Calculated properties

At the DFT-r2SCAN level, FeCo4Ni8 (#12) shows an elastic tensor component C46 of 5.0 GPa.
According to DFT-r2SCAN, BaCu3 (#59) has an Im ε_inter at ħω = 0.5 eV of 69, an Im ε_inter at ħω = 0.75 eV of 48, an Im ε_inter at ħω = 1 eV of 28, an Im ε_inter at ħω = 1.25 eV of 22, an Im ε_inter at ħω = 1.5 eV of 17 and an Im ε_inter at ħω = 2 eV of 10.
According to DFT-r2SCAN, V2W2Cr (C2/m) has a D(EF) with spin-orbit interaction of 0.57 per eV per atom and a cohesion energy calculated with SO coupling of 5.58 eV/atom.
According to r²SCAN+U, Np2O2Br5 (#12) has a bromine 4p occupation number per atom of 5.2 and a centroid of the occupied Br 4p PDOS (EF = 0) of -1.76 eV.
At the DFT-r2SCAN level, La4Rh3Ge (#25) (remark: metallic, and in good metals electrons carry most of the heat) shows a B/G of 5.31, a longitudinal wave velocity of 3.43 km/s, a shear-wave speed cs of 1.33 km/s, an average elastic wave velocity vm of 1.51 km/s, a Debye temperature (ΘD) of 155 K and a κ_min of 0.40 W/mK.
At the DFT-r2SCAN level, Ta2VSi2 (#127) shows a magnitude of the V spin magnetic moment with spin-orbit coupling of 0.85 Bohr magnetons and a total spin magnetic moment with spin-orbit coupling of 0.84 μB per formula unit.
According to DFT-r2SCAN, Hf3Cu2Ga4 (#8) has a mean atomic volume of 16.2 Å^3/atom.
At the DFT-r2SCAN level, CsAcO2 (R-3m) shows an electron effective mass m* of 0.56 mₑ.
According to r²SCAN shifted to the HSE06 gap, CuInHfSe2S (#63) has a calculated onset–gap separation (E_onset − E_gap) of 0.20 eV, a direct absorption edge (α = 10 μm⁻¹) of 2.40 eV, a coefficient of direct absorption for 589 nm light of 9.0 per μm and a photovoltaic efficiency limit of a 0.5 μm film from direct optical transitions of 28.7 %.
According to r²SCAN+rVV10, C26H24Cl2N8NiO10S2 (#2) has a local magnetic moment on Ni of 1.64 Bohr magnetons.
According to DFT-HSE06, CuIn2S4 (#74) has a calculated E_gap of 1.44 eV.
At the r²SCAN+rVV10 level, Na3ScPu2Se6 (#12) shows an electron effective mass m* of 17.00 mₑ.
At the r²SCAN+rVV10 level, CsErTa6Cl18 (#163) shows a mean atomic volume of 24.0 Å^3/atom.
At the DFT-r2SCAN level, Ba2ZnGa4Ge3 (#115) shows a Ba-site Vzz of -1.92 ×10²¹ V/m², an EFG asymmetry parameter η at the Ba site of 0.96, an unsigned quadrupole coupling constant (QCC) of Ba of 11.0 MHz, a position of the highest-frequency peak in the barium NQR spectrum of 6.29 MHz, a Zn-site Vzz of -3.57 ×10²¹ V/m² and an EFG asymmetry parameter η at the Zn site of 0.00.
According to DFT-HSE06, K3NaMg2Cl8 (#164) has a calculated minimum direct band gap of 6.29 eV and a calculated band gap with SOC of 6.28 eV.
At the r²SCAN+rVV10 level, CsCePdS3 (#11) shows a centroid of the occupied Pd 4d PDOS (EF = 0) of -2.82 eV, a sulfur 3p occupation number per atom of 4.6 and a centroid of the occupied S 3p PDOS (EF = 0) of -2.84 eV.
At the DFT-r2SCAN level, Sr2LaPt (P4/nmm) shows a shear modulus μ of 13.7 GPa, a Young's modulus of 34.7 GPa, a Poisson's ratio of 0.27, a mass per unit volume of 5.09 g cm⁻³, a bulk modulus B of 23.9 GPa and a universal anisotropy index (5G_V/GR + KV/KR − 6) of 0.28.
At the DFT-HSE06 level, V3SBr6Cl (#8) shows a maximum magnitude of the atomic-sphere moment μ(V) of 1.82 Bohr magnetons.
According to r²SCAN+U+rVV10, Cs2LiNiBr6 (#164) has a mean atomic volume of 29.6 Å^3/atom.
At the DFT-r2SCAN level, Cr2MnAuN (#25) shows a magnetic moment of 0.00 μ_B/atom.
At the DFT-r2SCAN level, Co2Ni (#62) shows a spontaneous magnetization of 1.59 T and a spin polarization at the Fermi level of -68 %.
According to DFT-r2SCAN, Ta7Nb2Pd (#2) has a spectral width of the hyperbolic regime of 0.00 eV and an absorptive part ε2 of the interband dielectric function averaged from 800 to 2500 nm of 60.
According to DFT-r2SCAN, Mg5PtAu2 (#55) has a DOS(EF) of 0.33 per eV per atom.
According to DFT-r2SCAN, V4GaAl3 (#12) has a DOS(EF) of 0.36 per eV per atom.